Simulation summary

According to SevenNet-l3i5 (machine-learned potential), silver gallium oxide (Cmmm, #65) has a formation energy of -1.10 eV/atom. According to PBEsol, AgTiGe (I4/mmm, #139) has a formation energy of -0.33 eV/atom. According to PET-OMat-S (machine-learned potential), Ga3In2Sb5 (R3m, #160) has a formation energy of -0.11 eV/atom. According to PBEsol, MgZnIr4O8 (F-43m) (remark: doubtful) has a formation energy of -0.86 eV/atom. According to r2SCAN+rVV10, VMoCl4 (P2/m) (remark: doubtful: it includes the strain energy of another functional's geometry) has a formation energy of -1.14 eV/atom. At the PBE level, Al6P5As (Pmm2) shows a formation energy of -0.60 eV/atom. According to PBE, CuRh (P3m1, #156) (remark: doubtful: it includes the strain energy of another functional's geometry) has a formation energy of 0.07 eV/atom. According to PBEsol, SnZn3S4 (Cmmm) has a formation energy of -0.49 eV/atom.